Calculated properties

Q: What does r²SCAN+rVV10 give for a freestanding ZrO$_2$ membrane with (111) faces and 6 cation layers, derived from the monoclinic P21/c polymorph (clean, 1 La-for-Zr substitution and 1 H interstitial per surface cell of 49 Å², dopants in the outermost cation layer) (remark: not checked against measurements)?
A: The doping reaction energy (reactants: H$_2$O and hexagonal La$_2$O$_3$, by-product: monoclinic ZrO$_2$) is -1.853 eV per La and the dopant-induced shift in the vacuum-level step ΔE$_{vac}$ (dopant side minus far side) is -0.97 eV.